DFT results

At the Hartree-Fock level, I6In2LaNa (R3) (-3% uniaxial strain along [0001]) shows a calculated band gap of 8.6 eV. At the HSE06 hybrid DFT level, monoclinic Si<sub>2</sub>H<sub>7</sub>NS (Cc) (+1.5% equibiaxial strain in (001)) shows a calculated band gap of 4.1 eV.